r2SCAN+rVV10 run on a-SiO2 terminated by OH at an areal density of 4.1 nm⁻², band of the Si-O stretch of O bonded to Mo and Si (mixed with the symmetric Mo-O stretch of O bonded to Mo and Si; one mode per cell) at the reacting site after the step O-H* + O-MoCl4* → (O)2MoCl3* + HCl (earlier: MoCl5 binds at O-H and loses Cl as HCl), 1.5 nm² per periodic cell (remark: not checked against measurements; one small patch, and a learned potential made the glass; the product may have lower forms) finished: infrared intensity (per cell, field normal to the surface) = 460 km/mol